{"compound": "NpAl3", "space_group": "Pm-3m", "system": "Nb substituting for Np, 1 in 8", "method": "TASK", "remark": "not the ground state", "density of states N(E) averaged over approximately EF ± 0.4 eV [states/eV per atom]": 0.832, "spin polarization near EF [%]": 65.99, "total spin moment ms of the cell [μB]": 29.7, "maximum atom-resolved spin moment [μB]": 3.923}
{"compound": "Ge1 Ir4 La2 Si3", "space_group": "P-4m2", "method": "HSE", "density of states N(E) averaged over approximately EF ± 0.4 eV [states/eV per atom]": 0.406}